First-principles data

| formula | system | theory | remark | Ead (negative = bound) [eV] |
|---|---|---|---|---|
| H2O on MeCp-covered Ru(0001) (MeCp coverage 1.9 nm⁻²) | 1.59 nm² cell | rev-vdW-DF2 | this method missed its lab check on clean surfaces | -0.53 |
| RhCp(CO)2 adsorbed on Rh(211) precovered with 7.9 NH per nm² | 1.78 nm² cell | rev-vdW-DF2 | this method missed its lab check on clean surfaces; an adsorbate's ring lies on the surface, and has nearly left its metal | -2.98 |